Computed values

crystal, symmetry, system, method, minimum optical phonon frequency ω_min at the Γ point (imaginary modes negative) [cm-1]
GaAlNP, "P3m1, No. 156", "+1.6% biaxial strain in (0001), no Poisson relaxation", SevenNet-l3i5 (machine-learned potential), 58.35